First-principles data

## monoclinic hafnium dioxide in P2_1/c, #14, Cu-In pair (Cu_i–In_Hf), charge state 0
DFT (r2SCAN) results
remark: such values missed their lab check, which had only other elements
initial-state chemical shift of the hafnium 4f binding energy for one atom 3.0 Å from the centre of the defect, referenced to the perfect lattice: -0.01 eV
initial-state chemical shift of the hafnium 4f binding energy for one atom 3.2 Å from the centre of the defect, referenced to the perfect lattice: -0.06 eV
initial-state chemical shift of the hafnium 4f binding energy for one atom 3.4 Å from the centre of the defect, referenced to the perfect lattice: 0.04 eV
initial-state chemical shift of the hafnium 4f binding energy for one atom 3.7 Å from the centre of the defect, referenced to the perfect lattice: 0.10 eV